{"formula": "(100) tetragonal Pd3W surface", "sg": "I4/mmm, No. 139", "case": "3.8 Å film", "xc": "PBEsol", "remark": "doubtful", "N(E) within ~0.2 eV of EF [states/eV per atom]": 1.110}
{"formula": "(110) orthorhombic RbPS3 surface", "sg": "Immm, No. 71", "case": "21.4 Å film", "xc": "r2SCAN+D3(BJ)", "specific surface energy [J/m^2]": 0.2}
{"formula": "monoclinic MnLi2Br5", "sg": "Cm, No. 8", "case": "Co_Mn, 1 in 4", "xc": "HSE06", "lattice parameter a [Å]": 10.60, "unit-cell parameter b [Å]": 8.688, "cell length c [Å]": 6.288, "mean dopant–neighbour distance over the 5 closest atoms [Å]": 2.425, "volumetric strain based on volume per atom [%]": -0.448}
{"formula": "tetragonal CuPdCo2O", "sg": "P4/mmm, No. 123", "xc": "RPA@PBEsol", "remark": "doubtful: it includes the strain energy of another functional's geometry", "excess enthalpy over a mechanical mixture of Pm-3m Pd3CuO and Pm-3m Co3CuO [meV/atom]": -9.729}
{"formula": "monoclinic Rh2BaSi2", "sg": "P21/c, No. 14", "xc": "r2SCAN", "N(E) within ~0.4 eV of EF [states/eV per atom]": 0.309}
{"formula": "trigonal GeSi7C7Sn", "sg": "P3m1, No. 156", "case": "In_Si (site 4 of 7), 1 in 21", "xc": "PBEsol", "N(E) within ~0.4 eV of EF [states/eV per atom]": 0.094}
{"formula": "Hf2Ti3CN4", "sg": "I4mm", "xc": "OFR2", "N(E) within ~0.4 eV of EF [states/eV per atom]": 0.373}
{"formula": "Nb2MoTe6", "sg": "C2/m", "case": "sheet, 1 layer", "xc": "rev-vdW-DF2", "electron work function [eV]": 5.0}
{"formula": "tetragonal Pt2Rh4Sc2B", "sg": "I4/mmm, No. 139", "xc": "HSE06", "N(E) within ~0.4 eV of EF [states/eV per atom]": 0.518}
{"formula": "MgAgCuIn", "sg": "F-43m", "case": "(110) surface, 4.6 Å film", "xc": "PET-OMat-S (machine-learned potential)", "specific surface energy [J/m^2]": 0.7}
{"formula": "MgBeSe2", "sg": "Cm", "xc": "PBEsol", "ΘD (elastic) [K]": 318.0}
{"formula": "Mg2OS", "sg": "Pmmn", "case": "As substituting for S, 1 in 8", "xc": "DD-RSH-CAM", "theoretical largest energy gap near the Fermi level [eV]": 2.233, "theoretical HOMO-LUMO energy gap ΔEHL [eV]": 2.109, "cell spin magnetic moment [μ_B]": 1, "max. atomic spin moment ms [μ_B]": 0.335}
{"formula": "(10-10) hexagonal Ga3Ni2RhZr3 surface", "sg": "P-62m, No. 189", "case": "6.0 Å film", "xc": "r2SCAN", "specific surface energy [J/m^2]": 2.3}
{"formula": "α-V2O5", "sg": "Pmmn", "case": "(100) surface, 3.5 Å film", "xc": "HSE06", "specific surface energy [J/m^2]": 0.3}
{"formula": "cubic AlPdZrLi", "sg": "F-43m, No. 216", "case": "Hf_Zr, 1 in 8", "xc": "evGW0@r2SCAN", "theoretical largest energy gap near the Fermi level [eV]": 1.216, "theoretical HOMO-LUMO energy gap ΔEHL [eV]": 1.216}
{"formula": "Ca2LaZn3", "sg": "P4/mmm", "xc": "HSE06", "remark": "doubtful: it includes the strain energy of another functional's geometry", "enthalpy of formation [eV/atom]": -0.2}